| Formula | Space group | Case | Functional | Remark | Result |
|---|---|---|---|---|---|
| cubic platinum dialuminide (PtAl2) | Fm-3m, cubic | free-standing 0.76 nm diameter [110] nanowire, wire stoichiometry Al7Pt4, 11 atoms in the 1D unit cell | RPBE on rescaled r2SCAN geometries | this method missed its lab check on elements' work functions; run without spin, though it may be magnetic | work function 4.12 eV |
| trigonal Ni-Al compound Ni2Al3 | P-3m1, trigonal | free-standing 0.42 nm thick (10-10) film, atomic layers: 4, termination: Al on both faces | RPBE on rescaled r2SCAN geometries | this method missed its lab check on elements' work functions | work function 4.09 eV |
| tetragonal titanium monoaluminide (TiAl) | P4/mmm, tetragonal | free-standing 1.85 nm thick (111) film, 8 atomic layers thick, indices refer to the four-atom unit cell | PBEsol on rescaled r2SCAN geometries | this method missed its lab check on elements' work functions | work function 4.39 eV |
| Nb | Im-3m | free-standing 0.7 nm thick (110) film, 3 atomic layers, with 6.4 H atoms/nm² adsorbed in an ordered layer on the top face | r2SCAN | this method missed its lab check on elements' work functions | electron work function W, mean of the top and bottom sides 4.44 eV |
| adlayer of NH on Al/Cu-terminated η2-CuAl(001) (axes b < c < a) | - | in-plane cell area 1.23 nm² | rev-vdW-DF2 | the surface itself rearranges; may be far too high, as forms that rebuild the surface were set aside | Φ at 10.6 adsorbates per nm² 3.07 eV; average QTAIM (Bader) charge per adsorbate at 10.6 nm⁻² -1.50 e |
| tetragonal niobium monoarsenide (NbAs) | I41md, tetragonal | free-standing 2.95 nm thick (001) film, 20 atomic planes, different top and bottom terminations (top: Nb), ordered array of 8.3 H adatoms per nm² on the upper surface | RPBE on rescaled r2SCAN geometries | this method missed its lab check on elements' work functions | electron work function W, mean of the top and bottom sides 4.98 eV |
| O-covered ZrN(100) at a coverage of 2.4 O atoms/nm², starting from the clean surface | - | surface area of 0.84 nm² per cell | rev-vdW-DF2//r2SCAN+rVV10 | a rebuilt layer, which a real surface needn't reach | work function Φ 3.66 eV; ΔΦ relative to the unmodified surface 0.94 eV |
| O/Pd(111) with 1.3 O atoms nm⁻² adsorbed on the originally clean surface | - | surface area of 0.79 nm² per cell | r2SCAN+rVV10 | its electronic state is in doubt; r2SCAN+rVV10's magnetism here may be an artefact; this method missed its lab check on level shifts | work function Φ 5.45 eV; ΔΦ relative to the unmodified surface 0.19 eV |